{"compound": "gaseous MoH2Cl⁻", "system": "quintet, anion of: chlorodihydridomolybdenum", "method": "ωB97X-D3(BJ)", "charge on the Mo atom from Hirshfeld population analysis (HPA) [e]": -0.01, "Hirshfeld atomic charge of each H [e]": -0.25, "charge on the Cl atom from Hirshfeld population analysis (HPA) [e]": -0.49, "integrated spin density on the Mo atom (Hirshfeld partitioning)": 3.80, "Hirshfeld spin on each H": 0.04, "integrated spin density on the Cl atom (Hirshfeld partitioning)": 0.11}
{"compound": "amorphous InGaZnO4", "system": "O atom (neighbours Ga at 1.98 Å (which has 4 O), In at 2.13 Å (5 O), Zn at 2.16 Å (5 O), In at 2.20 Å (5 O); 2.27 Å from the defect) at an O vacancy (charge +2; the missing O was bonded to 1 In, 2 Ga and 1 Zn; nearest metals Ga at 2.3 Å, In at 2.4 Å, Ga at 2.5 Å, Ga at 2.8 Å and Zn at 2.9 Å)", "method": "HSE06 ΔSCF on r2SCAN geometries", "remark": "not checked against measurements; a learned potential made the glass; without the cell's charged background, about 0.2 eV higher per unit of positive charge", "O 1s core-level binding energy shift relative to the O average in the defect-free film [eV]": 0.39}
{"compound": "Nb(CH3)3Cl adspecies on the Si termination of NbSi2(10-12)", "method": "r2SCAN+rVV10//rev-vdW-DF2", "remark": "the same calculation in rev-vdW-DF2 missed its lab check; some starts fell apart, so it may be short-lived", "ΔEf [Nb(s), CH4(g), HCl(g), H2(g) reference] [eV]": 0.20}
{"compound": "vacuum-separated ZrO2 (001) slab containing 6 cation planes and constructed from the tetragonal structure (space group P42/nmc)", "system": "uncapped and unpassivated, modeled in a 2×1 cell, hkl referred to a 3.6 × 3.6 × 5.2 Å unit cell", "method": "r2SCAN+rVV10", "remark": "not checked against measurements", "layer-averaged bond length for cation layer 1 (layer 1 outermost, both faces averaged) [Å]": 2.054, "layer-averaged bond length for cation layer 2 (layer 1 outermost, both faces averaged) [Å]": 2.117, "layer-averaged bond length for cation layer 3 (layer 1 outermost, both faces averaged) [Å]": 2.137}
{"compound": "Al(CH3CH(CH2)CH3)(N(CH3)2) adsorbed on Al/Sc-terminated Al3Sc(111)", "method": "r2SCAN+rVV10//rev-vdW-DF2", "remark": "the same calculation in rev-vdW-DF2 missed its lab check", "ΔEf [Al(s), CH4(g), NH3(g), H2(g) reference] [eV]": 3.06}
{"compound": "polar Pca2₁ phase of Hf0.5Zr0.5O2 with 6.25 cat.% Ge", "system": "cell relaxed to zero stress, single Hf15Zr15Ge2O64 SQS, lowest-energy polarization inversion path found with no imposed uniformity, 32 f.u.", "method": "r2SCAN+rVV10", "remark": "the saddle is unconfirmed", "transition-state cell volume normalised by the number of cation sites [Å3]": 33.48, "calculated band gap Eg (at the transition state) [eV]": 4.60}
{"compound": "B2H6 adsorbed on bare AlN(10-10)", "system": "coverage 1.08 per nm², intact", "method": "RPBE-D3//r2SCAN+rVV10", "remark": "not checked against measurements; at best metastable, as a reacted form is lower in r2SCAN+rVV10", "adsorption energy E_ads (negative = exothermic) [eV]": -0.79}
{"compound": "dual cation-doped m-Hf0.5Zr0.5O2 (P21/c) with Al on 6.25% and Ce on 3.12% of cation sites and charge-compensating vacancies on 1.56% of O sites", "system": "fully relaxed, single Zr15Hf14Al2CeO63 SQS", "method": "r2SCAN+rVV10", "monoclinic angle [deg]": 99.0, "volume per cation [Å3]": 34.46}